At the DFT (PBEsol) level, a film, in (10-10) orientation, of Y₃PSe₂ (thickness ≈ 14 Å, indexed as {211} in the underlying cubic cell, La substituted for the outermost Y) shows an average nearest-neighbor distance of 2.767 Å, a thickness d from the bottommost to the topmost atom of 12.75 Å and a distance from a substituted site to the nearest host atom in the film of 2.772 Å.